DFT results

crystal; system; method; remark; result
reaction Ru(dmbd)(CO)3* + O* → Ru(CO)3* + CH3C(CH2)C(CH2)(CH3)O* on Ru(0001); dmbd: 2,3-dimethylbutadiene; RPBE//rev-vdW-DF2; "this method puts whole depositions too far uphill; a ligand is bound by another atom than usual"; reaction energy for separately adsorbed reactants and products 0.66 eV
clean molybdenum (110) surface; "reaction InCp → C5H4In* + H* (by C-H scission; InCp = (cyclopentadienyl)indium), 1.12 nm² supercell"; rev-vdW-DF2//r²SCAN+rVV10; not checked against measurements; final-state energy with products adsorbed, relative to reactants at infinite separation -2.98 eV